First-principles data

Al2O3, neutral O vacancy, corundum, charge 0 by CCSD(T) embedded in RPA+ (remark: this method missed its lab check) → formation energy referenced to half an isolated O2 molecule 7.75 eV
InGaZnO4, neutral O vacancy (on the site with bonds of Ga 1.94, In 2.21, In 2.21, In 2.23 Å), ordered crystalline, charge 0 by HSE06 (remark: this method missed its lab check) → formation energy referenced to half an isolated O2 molecule 4.60 eV
SrO, Schottky pair, rock-salt by r²SCAN (remark: not checked against measurements) → E_f (infinitely separated, fully charged defects) 5.03 eV
cuprite Cu2O, neutral V(O), q=0 by HSE06 (remark: this method missed its lab check) → formation energy referenced to half an isolated O2 molecule 2.20 eV
fluorite-type BaF2, Frenkel pair of F by HSE06 → E_f (infinitely separated, fully charged defects) 1.85 eV
rock-salt CaO, neutral V(O), q=0 by r²SCAN (remark: this method missed its lab check) → formation energy referenced to half an isolated O2 molecule 7.31 eV
β-Ga2O3, neutral V(O) (on the site with bonds of Ga 1.84, Ga 1.84, Ga 1.94 Å), q=0 by RPA+ on r2SCAN's orbitals (remark: this method missed its lab check) → formation energy referenced to half an isolated O2 molecule 4.57 eV
fluorite-type SrF2, neutral V(F), q=0, unpaired electrons: 1 by CCSD(T) embedded in RPA+ (remark: not checked against measurements) → formation energy referenced to half an isolated F2 molecule 7.12 eV